{"compound": "rhombohedral Cd5Hg2Se7", "space_group": "R3m, no. 160", "method": "PBEsol", "ΔEf [eV per atom]": -0.45}
{"compound": "MoNi2", "space_group": "P6/mmm", "method": "r²SCAN", "ΔEf [eV per atom]": -0.02}
{"compound": "Ag2CuGeSe4", "space_group": "I-4", "method": "PBEsol", "ΔEf [eV per atom]": -0.16}
{"compound": "IrNiSi", "space_group": "P4/nmm", "method": "LDA", "ΔEf [eV per atom]": -0.54}
{"compound": "trigonal Ti3Nb3CN5", "space_group": "P3m1, no. 156", "method": "r²SCAN", "ΔEf [eV per atom]": -1.46}
{"compound": "trigonal NbMoCo", "space_group": "P3m1, no. 156", "method": "MACE-MPA-0 (machine-learned potential)", "ΔEf [eV per atom]": 0.26}
{"compound": "ZnSe", "space_group": "P63/mmc", "method": "HSE06", "remark": "doubtful: it includes the strain energy of another functional's geometry", "ΔEf [eV per atom]": -0.53, "experiment": "ZnSe (F-43m): formation enthalpy -163 kJ/mol, or -0.845 eV/atom (298 K)"}
{"compound": "tetragonal Cs2NiF5", "space_group": "P4/mmm, no. 123", "method": "WC", "remark": "doubtful: it includes the strain energy of another functional's geometry", "ΔEf [eV per atom]": -2.31}
{"compound": "orthorhombic Na2InGaSe4", "space_group": "Amm2, no. 38", "method": "HSE06", "ΔEf [eV per atom]": -0.92}
{"compound": "orthorhombic Zr3Ir4Ge4", "space_group": "Immm, no. 71", "method": "SOGGA", "remark": "doubtful: it includes the strain energy of another functional's geometry", "ΔEf [eV per atom]": -0.79}
{"compound": "trigonal W2NbS5Te", "space_group": "P3m1, no. 156", "method": "r2SCAN+D3(BJ)", "ΔEf [eV per atom]": -0.90}
{"compound": "triclinic Co2FePtNi4Pd4", "space_group": "P1, no. 1", "method": "PET-OMat-S (machine-learned potential)", "ΔEf [eV per atom]": 0.00}
{"compound": "tetragonal Rb2SrCdSb2", "space_group": "P-4m2, no. 115", "method": "WC", "remark": "doubtful: it includes the strain energy of another functional's geometry", "ΔEf [eV per atom]": -0.59}
{"compound": "monoclinic Al4PAsBiSb", "space_group": "Pm, no. 6", "method": "PBEsol", "ΔEf [eV per atom]": -0.18}
{"compound": "trigonal Ru3Ag2Co7", "space_group": "P3m1, no. 156", "method": "rMS-RPBEl", "remark": "doubtful: it includes the strain energy of another functional's geometry", "ΔEf [eV per atom]": 0.23}
{"compound": "monoclinic Nb3VS10", "space_group": "Pm, no. 6", "method": "r²SCAN", "ΔEf [eV per atom]": -0.81}
{"compound": "hexagonal Pd2Cu3In3", "space_group": "P-62m, no. 189", "method": "MACE-MPA-0 (machine-learned potential)", "remark": "doubtful: it relaxed to a cell whose proportions differ from the given one's by over 8%", "ΔEf [eV per atom]": -0.15}
{"compound": "orthorhombic Ti3Pd2NiGa2Al", "space_group": "Amm2, no. 38", "method": "r²SCAN", "ΔEf [eV per atom]": -0.64}
{"compound": "trigonal Ni2AuTe6", "space_group": "P-31m, no. 162", "method": "r²SCAN", "ΔEf [eV per atom]": -0.15}
{"compound": "Ti5In4Si", "space_group": "P4/mmm", "method": "MACE-MPA-0 (machine-learned potential)", "ΔEf [eV per atom]": -0.25}
{"compound": "tetragonal barium orthogermanate", "space_group": "I4/mmm, no. 139", "method": "RPA@r2SCAN", "ΔEf [eV per atom]": -2.62}
{"compound": "tetragonal RbMnTe2", "space_group": "I-4m2, no. 119", "method": "HSE06", "remark": "doubtful: it includes the strain energy of another functional's geometry", "ΔEf [eV per atom]": -0.66}
{"compound": "triclinic C5H4N2O3Te2", "space_group": "P-1, no. 2", "method": "r2SCAN+D3(BJ)", "ΔEf [eV per atom]": -0.28}
{"compound": "orthorhombic Hf3WCo2Ge3", "space_group": "Amm2, no. 38", "method": "rSCAN", "remark": "doubtful: it includes the strain energy of another functional's geometry", "ΔEf [eV per atom]": -0.55}
{"compound": "trigonal CoAs2O6", "space_group": "P-31m, no. 162", "method": "HSE06", "remark": "doubtful: it includes the strain energy of another functional's geometry", "ΔEf [eV per atom]": -1.40}
{"compound": "monoclinic TiVPt2Se8", "space_group": "P2/m, no. 10", "method": "SevenNet-l3i5 (machine-learned potential)", "remark": "doubtful: it includes the strain energy of another functional's geometry", "ΔEf [eV per atom]": -0.59}
{"compound": "orthorhombic K6O2ClBr", "space_group": "Cmmm, no. 65", "method": "LAK", "remark": "doubtful: it includes the strain energy of another functional's geometry", "ΔEf [eV per atom]": -1.61}
{"compound": "HfW2Sn", "space_group": "P21/m", "method": "PBEsol", "ΔEf [eV per atom]": 0.00}
{"compound": "tetragonal Ag2Cu3", "space_group": "I4/mmm, no. 139", "method": "r²SCAN", "ΔEf [eV per atom]": 0.10}
{"compound": "Rb3AlF6", "space_group": "I4/mmm", "method": "HSE06", "ΔEf [eV per atom]": -3.21}
{"compound": "CrSn2", "space_group": "P6222", "method": "AM05", "remark": "doubtful: it includes the strain energy of another functional's geometry", "ΔEf [eV per atom]": 0.40}
{"compound": "tetragonal AuCu2GeTe4", "space_group": "I-42m, no. 121", "method": "r²SCAN", "ΔEf [eV per atom]": -0.12}